Simulation summary

We ran ωB97M-V//ωB97X-D3(BJ) on the gas-phase dissociative electron attachment e⁻ + Cu(NMe2) → Cu⁻ + NMe2 (remark: not checked against measurements) and found that its thermodynamic threshold (T = 0 K) is 0.77 eV.